SiH₃ on Si-terminated tetragonal WSi₂(112) with 4.8 CH₃ nm⁻² preadsorbed, 1.24 nm² cell
functional: rev-vdW-DF2
shortest adsorbate-to-substrate Si–W bond distance: 2.65 Å
shortest adsorbate-surface Si-Si bond length: 2.73 Å
longest Si–H bond in the adsorbed species: 1.51 Å